First-principles data

Q: What does HISS give for Al₂Cr (space group P6/mmm, No. 191)?
A: The calculated E_gap is 0.00 eV.

Q: What does HSEsol give for Al₂FeIr₂PdTi₂ (space group P4̄m2, No. 115)?
A: The calculated E_gap is 0.00 eV.

Task: estimate the DFT-LDA result for Nb2CoIr3 (space group R-3m).
Answer: calculated E_gap 0.00 eV

Task: estimate the r²SCAN result for Ag₂S₃SeTl₂ (space group C2, No. 5).
Answer: calculated E_gap 0.00 eV

Q: What does DD-RSH-CAM give for Ag₂CdGeS₄ (space group I4̄, No. 82)?
A: The calculated E_gap is 2.47 eV.
In the lab, Ag2CdGeS4 (orthorhombic) shows a band gap of 2.32 eV.

Task: estimate the r2SCAN0 result for zinc-blende CdS (space group F4̄3m, No. 216) (+1.5% shear deformation between [110] and [001]).
Answer: calculated E_gap 3.00 eV
Experimentally, unstrained CdS (zincblende, F-43m) has a band gap of 2.4 eV (300 K, direct).

Q: What does r2SCAN0 give for AgAlTe₃Zn (space group Cm, No. 8)?
A: The calculated E_gap is 2.43 eV.

Q: What does HSE give for Hf₃NNi (space group Cmcm, No. 63)?
A: The calculated E_gap is 0.00 eV.

Q: What does GGA-PBEsol give for MnV4W (space group F-43m)?
A: The calculated E_gap is 0.00 eV.

Q: What does HSE give for As₃GaIn₃Sb (space group Pm, No. 6) (-0.75% strain applied along the [001] axis)?
A: The calculated E_gap is 0.00 eV.

Task: estimate the HSE result for Hg₂S₃Se₃Zn₄ (space group P3m1, No. 156) (+2% strain applied along the [0001] axis).
Answer: calculated E_gap 1.42 eV

Q: What does TM give for Nb₈TaW₃ (space group C2/m, No. 12)?
A: The calculated E_gap is 0.00 eV.

Q: What does B3LYP give for GaPS₂SeTe (space group P1, No. 1)?
A: The calculated E_gap is 2.53 eV.

Q: What does GW (G0W0 from PBEsol) give for Al₂GaN₆Y₃ (space group P3m1, No. 156)?
A: The calculated E_gap is 2.76 eV.

Task: estimate the HSE result for CGe₂Si₅ (space group P3m1, No. 156).
Answer: calculated E_gap 0.00 eV

Q: What does GGA-PBEsol give for ordered Sn₀.₈Ge₀.₂Te (space group R3̄m, No. 166)?
A: The calculated E_gap is 0.00 eV.

Task: estimate the HSE result for SeSnTe₃Ti (space group P3m1, No. 156).
Answer: calculated E_gap 0.00 eV

Task: estimate the HSEsol+SOC result for AlHgZn (space group P4/nmm, No. 129).
Answer: calculated E_gap 0.00 eV

Q: What does HSE give for AsBaCoO₆ (space group P312, No. 149) (at the lattice parameters of BaRhAsO₆)?
A: The calculated E_gap is 1.96 eV.

Q: What does r2SCAN-L give for Ba2AuCuP2 (space group P-6m2)?
A: The calculated E_gap is 0.00 eV.

Q: What does GW (G0W0 from HSE06) give for Al₇AsInN₅P₂ (space group Pm, No. 6) (+1% strain applied along the [010] axis)?
A: The calculated E_gap is 1.08 eV.

Q: What does DFT-LDA give for VRh (space group P4/mmm) (on the lattice of VPt)?
A: The calculated E_gap is 0.00 eV.

Task: estimate the HISS result for BaBi₂O₄ (space group C2/m, No. 12).
Answer: calculated E_gap 2.97 eV

Q: What does HISS give for GaH₄Rb (space group F4̄3m, No. 216)?
A: The calculated E_gap is 6.38 eV.

Task: estimate the MS2 result for Ba₃O₉SrTa₂ (space group P3̄m1, No. 164).
Answer: calculated E_gap 3.66 eV

Q: What does HSE give for AsB₄N₂P (space group R3m, No. 160)?
A: The calculated E_gap is 0.64 eV.

Task: estimate the r2SCAN+SOC result for Al₃Au₂Sc₂Zn (space group P4̄m2, No. 115).
Answer: calculated E_gap 0.00 eV

Q: What does DD-r2SCANH give for geikielite (MgTiO3) (space group R-3) (-1.5% uniaxial strain along [0001])?
A: The calculated E_gap is 5.95 eV.
In the lab, unstrained MgTiO3 (geikielite, R-3) shows a band gap of 3.7 eV.

Q: What does evGW0@r2SCAN give for GeHfO₈Si₂ (space group Cmm2, No. 35)?
A: The calculated E_gap is 5.52 eV.

Task: estimate the HSEsol result for Al₆Ge₂Ru (space group P6̄2m, No. 189).
Answer: calculated E_gap 0.00 eV

Q: What does optB88-vdW give for Ag₃Cl₆CuNa₂ (space group C2, No. 5) (-1.2% (100) biaxial strain)?
A: The calculated E_gap is 0.96 eV.

Q: What does revPBE0+SOC give for Li₂NbO₆Ta (space group Amm2, No. 38) (+0.5% (001) biaxial strain)?
A: The calculated E_gap is 5.87 eV.